Calculated properties

tetragonal MgCuO₂ (I4₁/amd), (001)-oriented surface, 4.5 Å film by DFT-PBE → DOS within ~0.2 eV of EF 0.430 states/eV per atom
tetragonal BaCo₂As₂ (I4/mmm), (101)-oriented surface, 11.1 Å film by PW91 → DOS within ~0.2 eV of EF 0.810 states/eV per atom, spin polarization near the Fermi level -22.29 %, maximum local spin moment 0.570 μB
tetragonal SrNi₂Ge₂ (I4/mmm) by DFT-PBEsol → DOS within ~0.2 eV of EF 0.642 states/eV per atom
HfTaSi2 (R-3m), (11-20) surface, 3.7 Å film by DFT-PBEsol → DOS within ~0.2 eV of EF 0.522 states/eV per atom
AuAlGa (F-43m) by WC → DOS within ~0.2 eV of EF 0.280 states/eV per atom, average Fermi velocity 12.03 10⁵ m/s
cubic InCo (Pm3̄m) by vdW-DF-cx → DOS within ~0.2 eV of EF 0.774 states/eV per atom, average Fermi velocity 2.698 10⁵ m/s, spin polarization near the Fermi level 23.76 %, maximum local spin moment 0.185 μB
NiGe, (001) film, about 9 Å thick, with Al for the outermost Ge by rev-vdW-DF2 (remark: doubtful) → DOS within ~0.2 eV of EF 0.407 states/eV per atom
WMo2 (Fmmm) by WC → DOS within ~0.2 eV of EF 0.570 states/eV per atom, average Fermi velocity 7.419 10⁵ m/s